Formula & Space group & System & Theory & Remark & Result \\
\hline
w-AlN & - & Be at the Al position next to Y at the Al position, charge -1, atom: Be with 4 N at 1.74 to 2.03 Å, part of the defect & r2SCAN ΔSCF & such values missed their lab check, which had only other elements; functionals differ on Be's initial-state shifts & initial-state term of ΔEB(Be 1s) (reference: Be on the Al site, defect charge -1) -0.10 eV; final-state component of the Be 1s CLS (vs. Be_Al with q = -1) 0.06 eV \\
ZB InP & - & Be at the In position next to a P-on-In antisite, charge -1, atom: Be with 4 P at 2.22 Å, part of the defect & r2SCAN ΔSCF & such values missed their lab check, which had only other elements; one k-point can split like atoms by about 0.3 eV; functionals differ on Be's initial-state shifts & initial-state term of ΔEB(Be 1s) (reference: Be on the In site, defect charge -1) -0.13 eV; final-state component of the Be 1s CLS (vs. Be_In with q = -1) -0.07 eV \\
C & Fd-3m & Be on C's site next to S on C's site, charge 0, atom: Be with 3 C at 1.61 Å and 1 S at 1.76 Å, part of the defect & r2SCAN ΔSCF & such values missed their lab check, which had only other elements; one k-point can split like atoms by about 0.3 eV; functionals differ on Be's initial-state shifts & initial-state term of ΔEB(Be 1s) (reference: Be on the C site, defect charge -2) 3.24 eV; final-state component of the Be 1s CLS (vs. Be_C with q = -2) -0.05 eV \\